Simulation summary

According to HSE06+D3, gallium germanium telluride (GaGeTe) (#166) has a formation energy of -0.27 eV/atom.
According to rev-vdW-DF2, CdI2-type rhodium ditelluride has a formation energy of -0.38 eV/atom.